When β-FeB [Pnma] (double counting: fixed, kelvin: 600) is calculated with r2SCAN+DMFT at 600 K with a fixed double counting, the proportion of states on the magnetic ions at the poorer edge of the DMFT band gap, defined as 0 if the gap is absent or set by a broad band is 0.00 %.
When FeSi31B16P16 [C2] is calculated with r2SCAN, the formation energy per atom is -0.17 eV atom⁻¹.